Simulation summary

| compound | symmetry | case | functional | remark | energy of formation [eV] |
|---|---|---|---|---|---|
| Sr2TiNbO6 | P4/mmm | neutral O vacancy (next to 2 Ti), 30-atom cell, from the pure elements | PBE | doubtful: it includes the strain energy of another functional's geometry | 6.03 |
| beta-Ti3Au | Pm-3n | neutral Ti-on-Au antisite, 32-atom cell, Ti-rich | r²SCAN+rVV10 | doubtful: it includes the strain energy of another functional's geometry | 0.82 |
| TaWN2 | Pmm2 | neutral Ta-on-W antisite, 32-atom cell, from the pure elements | PET-OMat-S (machine-learned potential) | - | -1.94 |
| Hf1 Ni1 Si1 | I-4m2 | neutral native Ni interstitial (Ni_i), biaxially strained by -0.75% in the (001) plane (ordered-cell indices), supercell of 24 atoms, chemical potentials of the pure elements | MACE-MPA-0 (machine-learned potential) | - | 0.04 |